Calculated properties

derived from AMSET without the carriers' screening of phonons (r2SCAN's bands fitted to HSE06's, with spin-orbit coupling), and from the phonons' Boltzmann equation (r2SCAN+rVV10) run on chalcopyrite BeSiSb2 finished: peak figure of merit with electrons at 900 K for the lattice scaled from 300 K = 0.304
derived from AMSET without the carriers' screening of phonons (r2SCAN's bands fitted to HSE06's, with spin-orbit coupling), and from the phonons' Boltzmann equation (r2SCAN) run on ZnBeGe2N4 [Pc], temperature: 900, bands: hse06, carriers: electrons, doping: 19 finished: peak figure of merit with electrons at 900 K for the lattice scaled from 300 K = 0.0284
derived from AMSET without the carriers' screening of phonons (r2SCAN's bands fitted to HSE06's, with spin-orbit coupling), and from the phonons' Boltzmann equation (r2SCAN+rVV10) run on ZnBeTe2 [No. 122], temperature: 300 finished: peak figure of merit with electrons at 900 K for the lattice scaled from 300 K = 0.535
derived from AMSET without the carriers' screening of phonons (r2SCAN's bands fitted to HSE06's, with spin-orbit coupling), and from the phonons' Boltzmann equation (r2SCAN) run on Mg2Cd3TeS4 [No. 36], temperature: 300 finished: peak figure of merit with electrons at 900 K for the lattice scaled from 300 K = 0.294
derived from AMSET without the carriers' screening of phonons (r2SCAN's bands fitted to HSE06's, with spin-orbit coupling), and from the phonons' Boltzmann equation (r2SCAN+rVV10) run on MgBe2Se3 [No. 36], temperature: 900, bands: hse06, carriers: electrons, doping: 19 finished: peak figure of merit with electrons at 900 K for the lattice scaled from 300 K = 0.384
derived from AMSET without the carriers' screening of phonons (r2SCAN's bands fitted to HSE06's, with spin-orbit coupling), and from the phonons' Boltzmann equation (r2SCAN) run on Zn2Ge3O8 [P4332] finished: peak figure of merit with electrons at 900 K for the lattice scaled from 300 K = 0.062
derived from AMSET without the carriers' screening of phonons (r2SCAN's bands fitted to HSE06's, with spin-orbit coupling), and from the phonons' Boltzmann equation (r2SCAN+rVV10) run on MgHg2Te3 [No. 9] finished: peak figure of merit with electrons at 900 K for the lattice scaled from 300 K = 1.753
derived from AMSET without the carriers' screening of phonons (r2SCAN's bands fitted to HSE06's, with spin-orbit coupling), and from the phonons' Boltzmann equation (r2SCAN) run on ScGa(BO3)2 [No. 148] finished: peak figure of merit with electrons at 900 K for the lattice scaled from 300 K = 0.0336
derived from AMSET without the carriers' screening of phonons (r2SCAN's bands fitted to HSE06's, with spin-orbit coupling), and from the phonons' Boltzmann equation (r2SCAN+rVV10) run on ScSb3Te6 [No. 166] finished: peak figure of merit with electrons at 900 K for the lattice scaled from 300 K = 1.579
derived from AMSET without the carriers' screening of phonons (r2SCAN's bands fitted to HSE06's, with spin-orbit coupling), and from the phonons' Boltzmann equation (r2SCAN) run on KMgBO3 [No. 198] finished: peak figure of merit with electrons at 900 K for the lattice scaled from 300 K = 0.145
derived from AMSET without the carriers' screening of phonons (r2SCAN's bands fitted to HSE06's, with spin-orbit coupling), and from the phonons' Boltzmann equation (r2SCAN) run on BaLa2O4 [No. 227] finished: peak figure of merit with electrons at 900 K for the lattice scaled from 300 K = 0.1193
derived from AMSET without the carriers' screening of phonons (r2SCAN's bands fitted to HSE06's, with spin-orbit coupling), and from the phonons' Boltzmann equation (r2SCAN+rVV10) run on CaSn4Te5 [No. 166], temperature: 300 finished: peak figure of merit with electrons at 900 K for the lattice scaled from 300 K = 0.653
derived from AMSET without the carriers' screening of phonons (r2SCAN's bands fitted to HSE06's, with spin-orbit coupling), and from the phonons' Boltzmann equation (r2SCAN) run on Cu2Al2SeS3 [No. 5] finished: peak figure of merit with electrons at 900 K for the lattice scaled from 300 K = 0.512
derived from AMSET without the carriers' screening of phonons (r2SCAN's bands fitted to HSE06's, with spin-orbit coupling), and from the phonons' Boltzmann equation (r2SCAN) run on ZnWO4 [P2/c] finished: peak figure of merit with electrons at 900 K for the lattice scaled from 300 K = 0.098
derived from AMSET without the carriers' screening of phonons (r2SCAN's bands fitted to HSE06's, with spin-orbit coupling), and from the phonons' Boltzmann equation (r2SCAN+rVV10) run on Mg3ZnS4 [Pmn21], temperature: 300 finished: peak figure of merit with electrons at 900 K for the lattice scaled from 300 K = 0.073
derived from AMSET without the carriers' screening of phonons (r2SCAN's bands fitted to HSE06's, with spin-orbit coupling), and from the phonons' Boltzmann equation (r2SCAN) run on rock-salt InN [No. 225] finished: peak figure of merit with electrons at 900 K for the lattice scaled from 300 K = 0.086
derived from AMSET without the carriers' screening of phonons (r2SCAN's bands fitted to HSE06's, with spin-orbit coupling), and from the phonons' Boltzmann equation (r2SCAN) run on InGa3O6 [No. 146], temperature: 900, bands: hse06, carriers: electrons, doping: 19 finished: peak figure of merit with electrons at 900 K for the lattice scaled from 300 K = 0.068
derived from AMSET without the carriers' screening of phonons (r2SCAN's bands fitted to HSE06's, with spin-orbit coupling), and from the phonons' Boltzmann equation (r2SCAN) run on Cu2Ga2TeS3 [No. 5] finished: peak figure of merit with electrons at 900 K for the lattice scaled from 300 K = 0.276
derived from AMSET without the carriers' screening of phonons (r2SCAN's bands fitted to HSE06's, with spin-orbit coupling), and from the phonons' Boltzmann equation (r2SCAN+rVV10) run on TlYTe2 [R-3m] finished: peak figure of merit with electrons at 900 K for the lattice scaled from 300 K = 1.91
derived from AMSET without the carriers' screening of phonons (r2SCAN's bands fitted to HSE06's, with spin-orbit coupling), and from the phonons' Boltzmann equation (r2SCAN+rVV10) run on In4Se3S [No. 186] finished: peak figure of merit with electrons at 900 K for the lattice scaled from 300 K = 0.18
derived from AMSET without the carriers' screening of phonons (r2SCAN's bands fitted to HSE06's, with spin-orbit coupling), and from the phonons' Boltzmann equation (r2SCAN+rVV10) run on K2SnO3 [No. 62] finished: peak figure of merit with electrons at 900 K for the lattice scaled from 300 K = 0.188
derived from AMSET without the carriers' screening of phonons (r2SCAN's bands fitted to HSE06's, with spin-orbit coupling), and from the phonons' Boltzmann equation (r2SCAN) run on Y4Ga4O11 [No. 1] finished: peak figure of merit with electrons at 900 K for the lattice scaled from 300 K = 0.1616
derived from AMSET without the carriers' screening of phonons (r2SCAN's bands fitted to HSE06's, with spin-orbit coupling), and from the phonons' Boltzmann equation (r2SCAN) run on alpha-Zn2V2O7 finished: peak figure of merit with electrons at 900 K for the lattice scaled from 300 K = 0.152
derived from AMSET without the carriers' screening of phonons (r2SCAN's bands fitted to HSE06's, with spin-orbit coupling), and from the phonons' Boltzmann equation (r2SCAN+rVV10) run on AgMg2GaSe4 [No. 121] finished: peak figure of merit with electrons at 900 K for the lattice scaled from 300 K = 0.51
derived from AMSET without the carriers' screening of phonons (r2SCAN's bands fitted to HSE06's, with spin-orbit coupling), and from the phonons' Boltzmann equation (r2SCAN) run on Ca2GeO4 [No. 62] finished: peak figure of merit with electrons at 900 K for the lattice scaled from 300 K = 0.067
derived from AMSET without the carriers' screening of phonons (r2SCAN's bands fitted to HSE06's, with spin-orbit coupling), and from the phonons' Boltzmann equation (r2SCAN+U) run on ilmenite-type CuVO3 [No. 148] finished: peak figure of merit with electrons at 900 K for the lattice scaled from 300 K = 0.493
derived from AMSET without the carriers' screening of phonons (r2SCAN's bands fitted to HSE06's, with spin-orbit coupling), and from the phonons' Boltzmann equation (r2SCAN) run on Cu3Mg2SbO6 [R-3c] finished: peak figure of merit with electrons at 900 K for the lattice scaled from 300 K = 0.090
derived from AMSET without the carriers' screening of phonons (r2SCAN's bands fitted to HSE06's, with spin-orbit coupling), and from the phonons' Boltzmann equation (r2SCAN) run on In6WO12 [No. 148] finished: peak figure of merit with electrons at 900 K for the lattice scaled from 300 K = 0.1087
derived from AMSET without the carriers' screening of phonons (r2SCAN's bands fitted to HSE06's, with spin-orbit coupling), and from the phonons' Boltzmann equation (r2SCAN+rVV10) run on La3AgSnSe7 [No. 173] finished: peak figure of merit with electrons at 900 K for the lattice scaled from 300 K = 0.6
derived from AMSET without the carriers' screening of phonons (r2SCAN's bands fitted to HSE06's, with spin-orbit coupling), and from the phonons' Boltzmann equation (r2SCAN) run on Mg4Se3S [No. 160] finished: peak figure of merit with electrons at 900 K for the lattice scaled from 300 K = 0.068
derived from AMSET without the carriers' screening of phonons (r2SCAN's bands fitted to HSE06's, with spin-orbit coupling), and from the phonons' Boltzmann equation (r2SCAN+rVV10) run on Mg3CdO4 [Pmn21] finished: peak figure of merit with electrons at 900 K for the lattice scaled from 300 K = 0.0355
derived from AMSET without the carriers' screening of phonons (r2SCAN's bands fitted to HSE06's, with spin-orbit coupling), and from the phonons' Boltzmann equation (r2SCAN+U) run on AlWO4 [C2/m] finished: peak figure of merit with electrons at 900 K for the lattice scaled from 300 K = 0.0232